GaP (space group P6₃mc, hexagonal), IDB* configuration of the (101̄0) inversion domain boundary; PBEsol on r2SCAN geometries (remark: not checked against measurements); planar fault energy: 240 mJ/m²